Computed values

Compound; Space group; Method; Result
cubic Pd4ZnAl3; Im-3m; DFT (r2SCAN); "bandwidth of hyperbolic dispersion 0.00 eV; CIE 1976 a,b chroma 46; lightness index L* 84; a* (redness/greenness) 5; b* (yellowness/blueness) 46; minimum plasma frequency over polarization directions 7.97 eV"
hexagonal Ca2MgAl3; P6_3/mmc; DFT (r2SCAN); "bandwidth of hyperbolic dispersion 0.00 eV; CIE 1976 a,b chroma 1; lightness index L* 82; a* (redness/greenness) 1; b* (yellowness/blueness) -1; minimum plasma frequency over polarization directions 3.11 eV"
tetragonal BaPt2Ge2; P4/nmm; r2SCAN+rVV10; "bandwidth of hyperbolic dispersion 0.00 eV; CIE 1976 a,b chroma 10; lightness index L* 79; a* (redness/greenness) 1; b* (yellowness/blueness) 10; minimum plasma frequency over polarization directions 2.77 eV"
pyrite-type NiP2; -; DFT (r2SCAN); "bandwidth of hyperbolic dispersion 0.00 eV; CIE 1976 a,b chroma 2; lightness index L* 80; a* (redness/greenness) -1; b* (yellowness/blueness) -1; α_sol (flat surface) 45 %"
tetragonal NaZnBi; P4/nmm; r2SCAN+rVV10; "bandwidth of hyperbolic dispersion 0.09 eV; CIE 1976 a,b chroma 8; lightness index L* 76; a* (redness/greenness) -6; b* (yellowness/blueness) 5; minimum plasma frequency over polarization directions 0.57 eV"
C15 LuIr2; -; DFT (r2SCAN); "bandwidth of hyperbolic dispersion 0.00 eV; CIE 1976 a,b chroma 1; lightness index L* 85; a* (redness/greenness) 0.00; b* (yellowness/blueness) 0.00; minimum plasma frequency over polarization directions 2.85 eV"
orthorhombic AcBiBr; Cmcm; r2SCAN+rVV10; "bandwidth of hyperbolic dispersion 1.47 eV; CIE 1976 a,b chroma 7; lightness index L* 64; a* (redness/greenness) 5; b* (yellowness/blueness) 6; minimum plasma frequency over polarization directions 0.20 eV"
tetragonal BaMgNi4P4; P4/mmm; DFT (r2SCAN); "bandwidth of hyperbolic dispersion 0.00 eV; CIE 1976 a,b chroma 10; lightness index L* 66; a* (redness/greenness) 10; b* (yellowness/blueness) -3; minimum plasma frequency over polarization directions 2.56 eV"
B2 CaCd; Pm-3m; DFT (r2SCAN); "bandwidth of hyperbolic dispersion 0.00 eV; CIE 1976 a,b chroma 12; lightness index L* 75; a* (redness/greenness) -10; b* (yellowness/blueness) -7; minimum plasma frequency over polarization directions 6.47 eV"
tetragonal MgIn2Te; P4/mmm; r2SCAN+rVV10; "bandwidth of hyperbolic dispersion 0.94 eV; CIE 1976 a,b chroma 3; lightness index L* 83; a* (redness/greenness) -2; b* (yellowness/blueness) 2; minimum plasma frequency over polarization directions 0.82 eV"
tetragonal SrPt2Ga2; I4/mmm; DFT (r2SCAN); "bandwidth of hyperbolic dispersion 0.00 eV; CIE 1976 a,b chroma 14; lightness index L* 83; a* (redness/greenness) 2; b* (yellowness/blueness) 14; minimum plasma frequency over polarization directions 4.70 eV"
orthorhombic Ba3Ge5; Cmcm; DFT (r2SCAN); "bandwidth of hyperbolic dispersion 0.00 eV; CIE 1976 a,b chroma 4; lightness index L* 69; a* (redness/greenness) -4; b* (yellowness/blueness) -1; minimum plasma frequency over polarization directions 2.10 eV"
orthorhombic HfCuSi; Pnma; DFT (r2SCAN); "bandwidth of hyperbolic dispersion 0.00 eV; CIE 1976 a,b chroma 4; lightness index L* 76; a* (redness/greenness) -2; b* (yellowness/blueness) 4; minimum plasma frequency over polarization directions 2.99 eV"
cubic KTl2Bi; Fm-3m; r2SCAN+rVV10; "bandwidth of hyperbolic dispersion 0.00 eV; CIE 1976 a,b chroma 4; lightness index L* 81; a* (redness/greenness) -4; b* (yellowness/blueness) 0.00; minimum plasma frequency over polarization directions 2.47 eV"
Pd2Si; P-62m; DFT (r2SCAN); "bandwidth of hyperbolic dispersion 0.00 eV; CIE 1976 a,b chroma 5; lightness index L* 77; a* (redness/greenness) 0.00; b* (yellowness/blueness) -5; minimum plasma frequency over polarization directions 4.22 eV"
trigonal Sb2Br9; P-3m1; r2SCAN+rVV10; "bandwidth of hyperbolic dispersion 0.31 eV; CIE 1976 a,b chroma 13; lightness index L* 34; a* (redness/greenness) 12; b* (yellowness/blueness) -5; minimum plasma frequency over polarization directions 0.75 eV"
tetragonal CaPt2Ge2; I4/mmm; DFT (r2SCAN); "bandwidth of hyperbolic dispersion 0.00 eV; CIE 1976 a,b chroma 22; lightness index L* 75; a* (redness/greenness) -2; b* (yellowness/blueness) 22; minimum plasma frequency over polarization directions 5.37 eV"
rhombohedral Sc3HfC2; R-3m; DFT (r2SCAN); "bandwidth of hyperbolic dispersion 0.00 eV; CIE 1976 a,b chroma 24; lightness index L* 74; a* (redness/greenness) -9; b* (yellowness/blueness) 22; minimum plasma frequency over polarization directions 2.44 eV"
orthorhombic YRhSi; Pnma; DFT (r2SCAN); "bandwidth of hyperbolic dispersion 0.00 eV; CIE 1976 a,b chroma 3; lightness index L* 73; a* (redness/greenness) -3; b* (yellowness/blueness) 2; minimum plasma frequency over polarization directions 2.48 eV"
TaFeP; Pnma; DFT (r2SCAN); "bandwidth of hyperbolic dispersion 0.00 eV; CIE 1976 a,b chroma 3; lightness index L* 79; a* (redness/greenness) 2; b* (yellowness/blueness) 2; minimum plasma frequency over polarization directions 1.62 eV"
tetragonal Zr3Te2; I4/mmm; r2SCAN+rVV10; "bandwidth of hyperbolic dispersion 0.00 eV; CIE 1976 a,b chroma 5; lightness index L* 69; a* (redness/greenness) -2; b* (yellowness/blueness) -4; minimum plasma frequency over polarization directions 1.15 eV"
cubic CaGa; Pm-3m; DFT (r2SCAN); "bandwidth of hyperbolic dispersion 0.00 eV; CIE 1976 a,b chroma 15; a* (redness/greenness) 2; b* (yellowness/blueness) 15; minimum plasma frequency over polarization directions 6.65 eV; α_sol (flat surface) 31 %"
cubic CaLuPd2; Fm-3m; DFT (r2SCAN); "bandwidth of hyperbolic dispersion 0.00 eV; CIE 1976 a,b chroma 21; lightness index L* 82; a* (redness/greenness) 5; b* (yellowness/blueness) 20; minimum plasma frequency over polarization directions 6.26 eV"
orthorhombic SrPtCd2; Cmcm; DFT (r2SCAN); "bandwidth of hyperbolic dispersion 0.00 eV; CIE 1976 a,b chroma 9; lightness index L* 82; a* (redness/greenness) 1; b* (yellowness/blueness) 9; minimum plasma frequency over polarization directions 3.29 eV"
MgPdZnGe; F-43m; DFT (r2SCAN); "bandwidth of hyperbolic dispersion 0.00 eV; CIE 1976 a,b chroma 5; lightness index L* 84; a* (redness/greenness) -1; b* (yellowness/blueness) -5; minimum plasma frequency over polarization directions 4.82 eV"
hexagonal Zr5ZnSb3; P6_3/mcm; DFT (r2SCAN); "bandwidth of hyperbolic dispersion 0.00 eV; CIE 1976 a,b chroma 8; lightness index L* 76; a* (redness/greenness) 1; b* (yellowness/blueness) 8; minimum plasma frequency over polarization directions 2.41 eV"
tetragonal Mg5HgGa3Al; P4mm; DFT (r2SCAN); "bandwidth of hyperbolic dispersion 0.00 eV; CIE 1976 a,b chroma 1; lightness index L* 90; a* (redness/greenness) 0.00; b* (yellowness/blueness) -1; minimum plasma frequency over polarization directions 6.95 eV"
Ta3Ru2Pt; Pmma; DFT (r2SCAN); "bandwidth of hyperbolic dispersion 0.00 eV; CIE 1976 a,b chroma 2; lightness index L* 79; a* (redness/greenness) 1; b* (yellowness/blueness) 2; minimum plasma frequency over polarization directions 3.71 eV"
NbTe2; Fd-3m; r2SCAN+rVV10; "bandwidth of hyperbolic dispersion 0.00 eV; CIE 1976 a,b chroma 10; lightness index L* 61; a* (redness/greenness) 4; b* (yellowness/blueness) -10; minimum plasma frequency over polarization directions 3.00 eV"
trigonal Zr2NbTc3; P-3m1; r2SCAN+rVV10; "bandwidth of hyperbolic dispersion 0.00 eV; CIE 1976 a,b chroma 4; lightness index L* 79; a* (redness/greenness) -1; b* (yellowness/blueness) -4; minimum plasma frequency over polarization directions 6.31 eV"
orthorhombic Li2B; Cmcm; DFT (r2SCAN); "bandwidth of hyperbolic dispersion 0.64 eV; CIE 1976 a,b chroma 5; lightness index L* 74; a* (redness/greenness) 4; b* (yellowness/blueness) 2; minimum plasma frequency over polarization directions 2.57 eV"
hexagonal BaAlSi; P-6m2; DFT (r2SCAN); "bandwidth of hyperbolic dispersion 0.20 eV; CIE 1976 a,b chroma 1; lightness index L* 67; a* (redness/greenness) -1; b* (yellowness/blueness) 1; minimum plasma frequency over polarization directions 2.29 eV"